vanadium iron germanide V$_{2}$Fe$_{3}$Ge$_{2}$ (R3m) / hybrid DFT (HSE06) / ion-clamped dielectric constant: 27.1 / refraction index: 5.21 / n$_{max}$ − n$_{min}$: 0.174 / normal-incidence reflectance below the band gap: 0.459 / electronic polarizability: 18.5 Å³ per formula unit
Ba$_{2}$CeO$_{6}$Sb (C2/m) / r²SCAN+U / Sb–O nearest-neighbor distance: 2.00 Å / Ce–O nearest-neighbor distance: 2.34 Å / Ba–O nearest-neighbor distance: 2.77 Å
lithium copper tungsten oxide Li$_{2}$CuW$_{2}$O$_{8}$ (P$\bar{1}$) / DFT (r2SCAN) / E_above_hull: 0.0 meV/atom / cohesive energy (E$_{coh}$): 5.66 eV/atom / volumetric mass density: 6.85 g/cm³ / formation enthalpy with spin-orbit coupling: -2.134 eV/atom
PSe (P2$_{1}$/c) / r²SCAN+rVV10 / mean P on-site force constant: 187 N/m / mean Se on-site force constant: 130 N/m
CuIn$_{3}$P$_{2}$S$_{2}$ (P$\bar{4}$m2), valence-band holes / HSE06 with spin–orbit coupling / maximum S²σ/τ at 300 K: 16 ×10¹⁰ W/(m K² s) / maximum S²σ/τ at 600 K: 28 ×10¹⁰ W/(m K² s) / maximum S²σ/τ at 900 K: 39 ×10¹⁰ W/(m K² s)
barium silver tin selenide BaAg$_{2}$SnSe$_{4}$ (I222) / r²SCAN+rVV10 / % change in a per 1% change in cell volume: 0.03 / percent change in lattice parameter b per 1% change in volume: 0.48 / percent change in lattice parameter c per 1% change in volume: 0.50
strontium lead fluoride Sr$_{3}$PbF$_{8}$ (I4/mmm) / DFT (r2SCAN) / vibrational Helmholtz free energy at 50 K: 37 meV/atom / vibrational Helmholtz free energy at 100 K: 34 meV/atom / vibrational Helmholtz free energy at 200 K: 19 meV/atom / vibrational Helmholtz free energy at 298 K: -7 meV/atom / vibrational Helmholtz free energy at 600 K: -127 meV/atom / vibrational Helmholtz free energy at 1000 K: -346 meV/atom
magnesium nickel oxide MgNiO$_{3}$ (R$\bar{3}$) / r²SCAN+U (remark: without LO-TO splitting) / highest phonon wavenumber at q = 0 (without LO–TO splitting): 692 1/cm
C$_{2}$MnN$_{2}$S$_{2}$ (C2/m) / r²SCAN+rVV10 / upper limit of the phonon spectrum: 2193 1/cm / highest Γ-point LO phonon wavenumber: 2192 1/cm / phonon band center: 469 1/cm / Debye temperature Θ$_{D}$ based on the mean phonon frequency ⟨ω⟩: 899 K / width of the largest phonon bandgap: 1292 1/cm / phonon zero-point energy E$_{ZP}$: 87.2 meV/atom
Fe5Co3 (P4/mmm) / DFT-PBEsol / electron-phonon resistivity at 300 K: 2.5 μΩ·cm
double perovskite InO$_{6}$SbSr$_{2}$, n-type carriers / HSE06 with spin–orbit coupling / thermoelectric power at 300 K and a carrier density of 1e+18 cm⁻³: -358 μV/K / thermoelectric power at 300 K and a carrier density of 1e+19 cm⁻³: -172 μV/K / thermoelectric power at 300 K and a carrier density of 1e+20 cm⁻³: -50 μV/K
holmium titanium silicide HoTiSi (P4/nmm) / DFT (r2SCAN) / root-mean-square displacement of holmium along the c axis at 298 K: 0.070 Å / root mean square atomic displacement (Ho, ⊥ c, 298 K): 0.076 Å / root-mean-square displacement of titanium along the c axis at 298 K: 0.070 Å / root mean square atomic displacement (Ti, ⊥ c, 298 K): 0.076 Å / root-mean-square displacement of silicon along the c axis at 298 K: 0.080 Å / root mean square atomic displacement (Si, ⊥ c, 298 K): 0.076 Å
yttrium nickel cobalt oxide Y$_{2}$NiCoO$_{6}$ (P2$_{1}$/c), at 300 K / r²SCAN+U / median free path ℓ of the phonons that carry heat: 38 nm / median speed of heat-carrying phonons: 3.5 km/s / τ$_{median}$ of heat-conducting phonons: 10 ps
CHf$_{2}$In MAX phase / r²SCAN with spin–orbit coupling (remark: The undoped crystal's own electrons and holes change the coefficient by 10 μV/K or more up to 10²¹ per cm³ at 300 K, up to 10²¹ at 600 K and up to 10²¹ at 900 K, and the second set's often at heavier doping and lower temperature too. Those values hang on the overlap, and on giving electrons and holes the same relaxation time. r2SCAN can close a real gap) / σ$_{a}$/τ (undoped, 300 K): 480 ×10¹⁸ per Ω m s / σ$_{a}$/τ (undoped, 600 K): 480 ×10¹⁸ per Ω m s / σ$_{a}$/τ (undoped, 900 K): 480 ×10¹⁸ per Ω m s / intrinsic σ/τ along c at 300 K: 71 ×10¹⁸ per Ω m s / intrinsic σ/τ along c at 600 K: 72 ×10¹⁸ per Ω m s / intrinsic σ/τ along c at 900 K: 75 ×10¹⁸ per Ω m s
TiGeF6 (Fm-3m) / r²SCAN+U / formation energy: -3.01 eV/atom
dysprosium gold germanide DyAuGe (P6$_{3}$mc), valence-band holes / hybrid DFT (HSE06) / thermoelectric power at 900 K and a carrier density of 1e+18 cm⁻³: -21 μV/K / thermoelectric power at 900 K and a carrier density of 1e+19 cm⁻³: -20 μV/K / thermoelectric power at 900 K and a carrier density of 1e+20 cm⁻³: -7 μV/K
platinum boride Pt$_{2}$B (P6$_{3}$/mmc) / DFT (r2SCAN) / % change in a per 1% change in cell volume: 0.39 / percent change in lattice parameter c per 1% change in volume: 0.22
CsBe2(BO3)F2 (R32), holes / r²SCAN with spin–orbit coupling / thermoelectric power at 900 K and a carrier density of 1e+18 cm⁻³: 830 μV/K / thermoelectric power at 900 K and a carrier density of 1e+19 cm⁻³: 632 μV/K / thermoelectric power at 900 K and a carrier density of 1e+20 cm⁻³: 433 μV/K / thermoelectric power at 900 K and a carrier density of 1e+21 cm⁻³: 237 μV/K
lutetium gold antimonide Lu$_{3}$Au$_{3}$Sb$_{4}$ (I$\bar{4}$3d), at 600 K / DFT (r2SCAN) / cubic-to-harmonic force ratio in percent at classical thermal displacements: 28 / percentage contribution of four-phonon processes to the scattering of heat-carrying phonons: 11 / coherence contribution to lattice thermal conductivity in percent: 25
ScSe$_{3}$Si (R$\bar{3}$), at 300 K / r²SCAN+rVV10 / cubic-to-harmonic force ratio in percent at classical thermal displacements: 17 / percentage contribution of four-phonon processes to the scattering of heat-carrying phonons: 5 / coherence contribution to lattice thermal conductivity in percent: 2
Ba$_{2}$F$_{2}$Se$_{2}$Zn (P$\bar{4}$m2) / DFT (r2SCAN) (remark: signs depend on the cell's orientation) / d$_{31}$ (SHG): 3.04 pm/V
Cd$_{2}$SeTe (P$\bar{4}$m2) / hybrid DFT (HSE06) / ion-clamped dielectric constant: 6.63 / refraction index: 2.58 / n$_{max}$ − n$_{min}$: 0.003 / normal-incidence reflectance below the band gap: 0.194 / electronic polarizability: 19.6 Å³ per formula unit
calcium copper oxide CaCu$_{2}$O$_{2}$ (I4$_{1}$/amd) / DFT (r2SCAN) / Cu–O nearest-neighbor distance: 1.84 Å / Ca–O nearest-neighbor distance: 2.27 Å
aluminum vanadium oxide AlVO$_{4}$ (C222$_{1}$), valence-band holes / r²SCAN with spin–orbit coupling / maximum S²σ/τ at 300 K: 39 ×10¹⁰ W/(m K² s) / maximum S²σ/τ at 600 K: 59 ×10¹⁰ W/(m K² s) / maximum S²σ/τ at 900 K: 64 ×10¹⁰ W/(m K² s)